Simulation summary

crystal; case; theory; remark; result
clean (110) surface of molybdenum; "reaction Mo(PhEt)2 → C16H19Mo* + H* (by C-H scission; Mo(PhEt)2 = bis(ethylbenzene)molybdenum) at a full inhibitor layer of butanal (bound by butanal → C4H7O* + ½ H2; 5.9 per nm²), 1.54 nm² cell, gas at 10 Pa"; transition-state theory on rev-vdW-DF2//r2SCAN+rVV10; "not checked against measurements; an unconfirmed saddle; with estimated vibrations"; "activation energy for reaction out of the adsorbed state from the Arrhenius equation at 250 °C 2.83 eV; log10 of the rate constant from the adsorbed state in s⁻¹ at 250 °C -14.8; log10 of the backward rate constant (s⁻¹) at 250 °C 8.2; log10 of the reactive sticking probability at 250 °C -28.8"
clean (0001) surface of ruthenium; "reaction [CH3O3S]* + HfCl4 → Cl* + [CH3O3S]HfCl3* at a full inhibitor layer of methanesulfonic acid (bound by MeSO3H → CH3SO3* + ½ H2; 5.7 per nm²), 1.57 nm² cell, gas at 10 Pa"; transition-state theory on r2SCAN+rVV10; "not checked against measurements; from a constrained structure, not a true saddle; the top may be a constrained point on the way into the layer; with estimated vibrations"; "activation energy for reaction out of the adsorbed state from the Arrhenius equation at 250 °C 1.48 eV; log10(A / s⁻¹) for the reaction from the adsorbed state at 250 °C 12.6; log10 of the rate constant from the adsorbed state in s⁻¹ at 250 °C -1.7; log10 of the backward rate constant (s⁻¹) at 250 °C 4.8; log₁₀ of the forward reaction rate per surface site (s⁻¹) at 250 °C, back reaction ignored -1.7"
clean (110) surface of tungsten; "reaction [C2H6N]* + HfCl4 → Cl* + [C2H6N]HfCl3 at a full inhibitor layer of bis(dimethylamino)dimethylsilane (bound by SiMe2(NMe2)2 → SiC4H12N* + C2H6N*; 1.3 per nm²), 1.48 nm² cell, gas at 10 Pa"; transition-state theory on r2SCAN+rVV10; "not checked against measurements; with estimated vibrations"; "activation energy for reaction out of the adsorbed state from the Arrhenius equation at 250 °C 0.57 eV; log10(A / s⁻¹) for the reaction from the adsorbed state at 250 °C 11.8; log10 of the rate constant from the adsorbed state in s⁻¹ at 250 °C 6.3; log10 of the backward rate constant (s⁻¹) at 250 °C 6.9; log10 of the reactive sticking probability at 250 °C -7.1"
a-SiO2 with an OH site density of 4.1 sites/nm²; "reaction O-H* + Hf(MeCp)2Me(OMe) → O-Hf(MeCp)2(OMe)* + CH4 (Hf(MeCp)2Me(OMe) = methoxo(methyl)bis(methylcyclopentadienyl)hafnium) at a full inhibitor layer of bis(dimethylamino)dimethylsilane (bound by SiMe2(NMe2)2 + H* → SiC4H12N* + C2H7N; 2.1 per nm²), 1.45 nm² cell, gas at 10 Pa"; transition-state theory on optB88-vdW//r2SCAN+rVV10; "not checked against measurements; one patch of a glass that a learned potential made; the slab has a lower form; with estimated vibrations"; "activation energy for reaction out of the adsorbed state from the Arrhenius equation at 250 °C 1.51 eV; log10 of the rate constant from the adsorbed state in s⁻¹ at 250 °C -1.8; log10 of the backward rate constant (s⁻¹) at 250 °C 7.1; log10 of the reactive sticking probability at 250 °C -9.3"
a-Si3N4 surface bearing 4.3 NH2 groups and 4.3 NH groups per nm²; "reaction [C6H4N3]* + Mo(CO)6 → [C6H4N3]Mo(CO)5* + CO at a full inhibitor layer of benzotriazole (bound by benzotriazole + NH2* → C6H4N3* + NH3; 3.4 per nm²), less one molecule per cell,, 1.16 nm² cell, gas at 10 Pa"; transition-state theory on rev-vdW-DF2//r2SCAN+rVV10; "not checked against measurements; an unconfirmed saddle; its edge-sharing tetrahedra may be unusually reactive; one patch of a glass that a learned potential made; the slab has a lower form; with estimated vibrations"; "activation energy for reaction out of the adsorbed state from the Arrhenius equation at 250 °C 1.38 eV; log10 of the rate constant from the adsorbed state in s⁻¹ at 250 °C -0.6; log10 of the backward rate constant (s⁻¹) at 250 °C 9.5; log10 of the reactive sticking probability at 250 °C -12.9"
Cu2O(100) with 5.6 bridging OH/nm² (model of native copper oxide); reaction O-H* + butanal → O-(butanal·H)*, 1.43 nm² cell, gas at 10 Pa; transition-state theory on rev-vdW-DF2//r2SCAN+rVV10; this method missed its lab check on sticking probabilities; "activation energy for reaction out of the adsorbed state from the Arrhenius equation at 250 °C 1.30 eV; log10 of the rate constant from the adsorbed state in s⁻¹ at 250 °C -0.7; log10 of the backward rate constant (s⁻¹) at 250 °C -0.4; log₁₀ of the forward reaction rate per surface site (s⁻¹) at 250 °C, back reaction ignored -8.1"
a-Al2O3 with an OH site density of 7.2 sites/nm²; "reaction Mo(CO)6 → Mo(CO)5* + CO at a full inhibitor layer of iodoethane (bound by EtI + H* → C2H5* + HI; 4.5 per nm²), less one molecule per cell,, 1.11 nm² cell, gas at 10 Pa"; transition-state theory on optB88-vdW//r2SCAN+rVV10; "not checked against measurements; an unconfirmed saddle; one patch of a glass that a learned potential made; the slab has a lower form; with estimated vibrations"; "activation energy for reaction out of the adsorbed state from the Arrhenius equation at 250 °C 1.31 eV; log10 of the rate constant from the adsorbed state in s⁻¹ at 250 °C -0.5; log10 of the backward rate constant (s⁻¹) at 250 °C 10.4; log10 of the reactive sticking probability at 250 °C -10.8"
amorphous MoO3 with 4.1 OH/nm² (model of the native oxide on Mo); reaction O-H* + MoO2Cl2 → O-MoO2Cl* + HCl, 1.46 nm² cell, gas at 10 Pa; transition-state theory on r2SCAN+rVV10; "this method missed its lab check on sticking probabilities; an upper limit; from a constrained structure, not a true saddle; one patch of a glass that a learned potential made; with estimated vibrations"; "activation energy for reaction out of the adsorbed state from the Arrhenius equation at 250 °C 0.96 eV; log10(A / s⁻¹) for the reaction from the adsorbed state at 250 °C 13.2; log10 of the rate constant from the adsorbed state in s⁻¹ at 250 °C 3.9; log10 of the reactive sticking probability at 250 °C -5.7"